Computed values

Within harmonic transition-state theory on rev-vdW-DF2, the reaction Ru(Me-amd)2(CO)2* → Ru(Me-amd)(CO)2* + Me-amd* on Ru(0001) (Me-amd: N,N'-dimethylacetamidinate) (remark: this method missed its lab check on barriers; a ligand is bound by another atom than usual; DFT didn't follow the whole path) is found to have a common logarithm of the rate constant of the back reaction in s⁻¹ per site, at 300 °C and unit coverages of 4.1. the reaction hfac* + CH3OH* → Hhfac* + CH3O* on Rh(100) (Hhfac: hexafluoroacetylacetone (enol), hfac: hexafluoroacetylacetonate) was studied in harmonic transition-state theory on r²SCAN+rVV10//rev-vdW-DF2 (remark: the same calculation in rev-vdW-DF2 missed its lab check on barriers), where its common logarithm of the rate constant of the back reaction in s⁻¹ per site, at 300 °C and unit coverages equals 10.6. the reaction N2H4* + F* → NH2NH* + HF* on Ir(211) precovered with 12.8 F per nm² (1.09 nm² cell) was studied in harmonic transition-state theory on RPBE//rev-vdW-DF2 (remark: the layer rearranges into a higher form than its reference, and a lower one may exist; an adsorbed state may be short-lived), where its common logarithm of the rate constant of the back reaction in s⁻¹ per site, at 300 °C and unit coverages equals 4.1. the reaction N2O* → NO* + N* on Mo(110) precovered with 1.1 PhMe per nm² (1.75 nm² cell) was studied in harmonic transition-state theory on rev-vdW-DF2 (remark: this method missed its lab check on clean surfaces' barriers), where its common logarithm of the rate constant of the back reaction in s⁻¹ per site, at 300 °C and unit coverages equals -9.8 and its log10 of the reactive sticking probability at 300 °C, assuming no blocking by the layer equals 0.0.